Calculated properties

| crystal | system | theory | length of the B–N bond to the leaving group [Å] | modulus of the imaginary frequency ω_i [cm-1] |
|---|---|---|---|---|
| second transition state in the aqueous cleavage of the B-N bond of B(NH2)(OH)-NHB(NH2)2 (a cluster model of boron nitride) by HF | 3 further explicit waters, etchant at 1 mol/L, associative path; at this point: H transfer | B3LYP-D4/C-PCM | 1.555 | 904 |